Simulation summary

- Mg2PtGa3 (P63/mmc, no. 194): r2SCAN avg. Im ε_inter for λ from 800 to 2500 nm 30
- PdInTiTe3 (P21/m, no. 11): r²SCAN+rVV10 avg. Im ε_inter for λ from 800 to 2500 nm 16
- VMnGa2 (P4/mmm, no. 123): r2SCAN avg. Im ε_inter for λ from 800 to 2500 nm 40
- BaMg2Ir2 (I4/mmm, no. 139): r2SCAN avg. Im ε_inter for λ from 800 to 2500 nm 27
- NbIrP (P-62m, no. 189): r2SCAN avg. Im ε_inter for λ from 800 to 2500 nm 37
- Pd6ZnSb (P4/mmm, no. 123): r2SCAN avg. Im ε_inter for λ from 800 to 2500 nm 45
- BaMgGaAl2 (Imm2, no. 44): r2SCAN avg. Im ε_inter for λ from 800 to 2500 nm 27
- La2Co2Br (P-6m2, no. 187): r2SCAN avg. Im ε_inter for λ from 800 to 2500 nm 19
- Y3TiPt12 (P4/mmm, no. 123): r2SCAN avg. Im ε_inter for λ from 800 to 2500 nm 23
- LaPd7P2 (I4/mmm, no. 139): r2SCAN avg. Im ε_inter for λ from 800 to 2500 nm 23
- Zr2Pd9In (P4/mmm): r2SCAN avg. Im ε_inter for λ from 800 to 2500 nm 20
- FeRhIr (P3m1, no. 156): r2SCAN avg. Im ε_inter for λ from 800 to 2500 nm 74
- Rh4PdPt4 (I4/mmm): r2SCAN avg. Im ε_inter for λ from 800 to 2500 nm 82
- Ta2RhCu (P4mm, no. 99): r2SCAN avg. Im ε_inter for λ from 800 to 2500 nm 39
- CrPdP (P-62m, no. 189): r2SCAN avg. Im ε_inter for λ from 800 to 2500 nm 21
- cobalt digermanide (CoGe2) (Pnnm, no. 58): r2SCAN avg. Im ε_inter for λ from 800 to 2500 nm 15
- Er4Co3Ga16 (P4/mmm): r2SCAN avg. Im ε_inter for λ from 800 to 2500 nm 36
- Zr5Zn4Si4 (I4/m, no. 87): r2SCAN avg. Im ε_inter for λ from 800 to 2500 nm 35
- Hf2InSb3 (P-4m2, no. 115): r2SCAN avg. Im ε_inter for λ from 800 to 2500 nm 22
- CoPdRhS4 (Imma): r2SCAN avg. Im ε_inter for λ from 800 to 2500 nm 15
- Ba3Pt8Sn (R3m, no. 160): r2SCAN avg. Im ε_inter for λ from 800 to 2500 nm 28
- Y5MgRu4 (P4/mmm): r2SCAN avg. Im ε_inter for λ from 800 to 2500 nm 22
- Nb3AuGa2 (Cmmm, no. 65): r2SCAN avg. Im ε_inter for λ from 800 to 2500 nm 33
- YScTe2 (R-3m, no. 166): r²SCAN+rVV10 avg. Im ε_inter for λ from 800 to 2500 nm 5.7
- Hf5Rh2In4 (Pbam, no. 55): r2SCAN avg. Im ε_inter for λ from 800 to 2500 nm 40
- TiTaTe4 (P2/m, no. 10): r²SCAN+rVV10 avg. Im ε_inter for λ from 800 to 2500 nm 15
- SrIr2Zn2 (I4/mmm, no. 139): r2SCAN avg. Im ε_inter for λ from 800 to 2500 nm 22
- Sr2ZnP (Amm2, no. 38): r²SCAN+rVV10 avg. Im ε_inter for λ from 800 to 2500 nm 4.5
- Pt3SnBi2 (Cmcm, no. 63): r2SCAN avg. Im ε_inter for λ from 800 to 2500 nm 65
- Nb5Al3 (I4/mcm, no. 140): r2SCAN avg. Im ε_inter for λ from 800 to 2500 nm 43
- Co2NbIn (P4/mmm, no. 123): r2SCAN avg. Im ε_inter for λ from 800 to 2500 nm 24
- LaRh2Al2 (P4/nmm, no. 129): r2SCAN avg. Im ε_inter for λ from 800 to 2500 nm 40